Crystal	Case	Functional	Remark	Hf 4f7/2 BE (vs. E_vac of the adsorbate-free surface, one-point calibration to experiment) [eV]
amorphous HfO2 with 6.7 F per nm²	surface Hf atom (bonded to 3 O and 3 F, and to As of the adsorbate; 2.7 Å below the adsorbate-free surface's top heavy atom) beside intact adsorbed AsH3, coverage 0.84 per nm²	HSE06 ΔSCF on r2SCAN+rVV10 geometries	its lab check passed, but had no case like this; one small patch, and a learned potential made the glass; the surface is metastable, as it has a lower form; its calibration, in a metal, may not carry over; a bond of the surface opens; less sure for a transition metal in a compound	22.52